Calculated properties

HSE06 run on hafnium zirconium cobalt silicide (Hf3Zr3Co4Si6) in Amm2 finished: average DOS within approximately ±0.4 eV of the Fermi level = 0.514 states/eV per atom
HSE06 run on zirconium titanium nitride (ZrTi3N4) in I4/mmm, O_N (next to 4 Ti and 2 Zr), 1 in 16 (remark: doubtful: the cell isn't fully relaxed) finished: substitution energy = -1.66 eV
MS-B86bl run on Cs2HgF6 in Fm-3m, neutral F vacancy, 36-atom cell finished: average DOS within approximately ±0.4 eV of the Fermi level = 0.580 states/eV per atom
r²SCAN run on (100)-oriented barium zinc oxysulfide surface in Pca21, 12.5 Å film finished: valence band maximum below the vacuum level = 4.39 eV
r²SCAN+rVV10 run on cadmium mercury telluride (Cd2Hg3Te5) in Cm, neutral Cd_Hg (site 2 of 2), 30-atom cell finished: calculated max. energy gap near E_F = 0.247 eV, calculated gap between the highest occupied and lowest unoccupied levels = 0.247 eV
GGA-PBEsol run on Au-Ag-Cu compound Au5Ag6Cu in Immm, (001)-oriented surface, 6.0 Å film (remark: doubtful) finished: average DOS within approximately ±0.2 eV of the Fermi level = 0.345 states/eV per atom
GGA-PBEsol run on Ga2 Se2 Te1 in Cc, neutral Va_Te, 40-atom cell finished: mean radial displacement of the defect's first coordination shell (positive outward) = -0.097 Å, largest host-atom relaxation distance = 0.696 Å
HSE12s run on palladium lead fluoride (PdPbF6) in R-3m, (11-20)-oriented surface, 3.7 Å film finished: calculated lowest direct band-gap energy E_dir = 3.914 eV
r²SCAN run on Ba4Au3Zn in Pmm2 finished: volume per atom = 34.3 Å³ per atom
MACE-MPA-0 (machine-learned potential) run on Ba2 Cu2 Sc2 Se5 Te1 in Amm2 finished: enthalpy of formation = -1.43 eV/atom
r²SCAN+SOC run on scandium telluride (Sc5Te3) in P63/mcm, Mo_Sc (5-fold site), 1 in 20 finished: average DOS within approximately ±0.4 eV of the Fermi level = 0.810 states/eV per atom
r²SCAN run on La2SnGe2 in P4/mbm, neutral Sn-on-Ge antisite, 30-atom cell, from the pure elements finished: formation energy = 0.37 eV